Simulation summary

formula	theory	remark	result
La2BiO2(103) on top of Ta2O5(110)	r2SCAN+rVV10 with HSE06 band edges	this method failed a lab check: a barrier's change between two metals on one substrate	electron barrier 0.71 eV; hole barrier 3.98 eV
Ti3Sb/6H-SiC(000-1) Schottky contact	r2SCAN with HSE06 band edges	this method failed its lab check	electron barrier 0.67 eV; hole barrier 2.24 eV
WC(10-10) on top of BeSe(110)	r2SCAN+rVV10 with HSE06 band edges	this method failed a lab check: a barrier's change between two metals on one substrate	electron barrier 1.03 eV; hole barrier 2.31 eV
a-La0.7Sc0.3O1.29N0.14/GaN insulator-semiconductor interface	r2SCAN with hybrid band edges	a learned potential made the glass; this method failed a lab check: barrier for electrons	electron barrier 1.406 eV
Im-3m W(110) on F-43m GaP(110)	r2SCAN+rVV10 with HSE06 band edges	this method failed a lab check: a barrier's change between two metals on one substrate	electron barrier 0.86 eV; hole barrier 1.35 eV
SrGe/3C-SiC(001) Schottky contact	r2SCAN with HSE06 band edges	this method failed its lab check	electron barrier 0.23 eV; hole barrier 2.00 eV
Na(110)/diamond-structured C(111) interface	r2SCAN+rVV10 with HSE06 band edges	-	electron barrier 3.60 eV
TaSi2/In2AsP(110) Schottky contact	r2SCAN with HSE06 band edges	this method failed a lab check: a barrier's change between two contacts on one III–V crystal; this method failed a lab check: a barrier's change between two nitrides or other such compounds on Si or Ge	electron barrier -0.16 eV; hole barrier 0.91 eV
a-Ba0.6In0.4O1.2/4H-SiC insulator-semiconductor interface	r2SCAN with hybrid band edges	a learned potential made the glass; this method failed a lab check: barrier for electrons	electron barrier -1.255 eV
Ta2C/GaN(10-10) Schottky contact	r2SCAN with HSE06 band edges	this method failed its lab check	electron barrier 0.59 eV; hole barrier 2.57 eV
a-La0.9Al0.1O1.5/3C-SiC insulator-semiconductor interface	r2SCAN with hybrid band edges	a learned potential made the glass; this method failed its lab check	electron barrier 2.943 eV; hole barrier 0.115 eV
PtTe2 monolayer supported on Bi(0001)	r2SCAN+rVV10 with HSE06 band edges	this method failed a lab check: a barrier's change between two contacts, against spectra	electron barrier 0.445 eV; hole barrier 0.206 eV
ZrMo2(111) on top of Zr2N2S(0001)	r2SCAN+rVV10 with HSE06 band edges	this method failed a lab check: a barrier's change between two metals on one substrate	electron barrier -0.14 eV; hole barrier 1.57 eV
Pt(111)/B2O3(01−11) interface	r2SCAN+rVV10 with HSE06 band edges	-	electron barrier 4.20 eV
W2B/diamond(110) Schottky contact	r2SCAN with HSE06 band edges	this method failed its lab check	electron barrier 4.16 eV; hole barrier 1.13 eV
C2/m Nb2Se(001) on I4/mmm Na2HgO2(001)	r2SCAN+rVV10 with HSE06 band edges	this method failed a lab check: a barrier's change between two metals on one substrate	electron barrier 1.90 eV; hole barrier 0.89 eV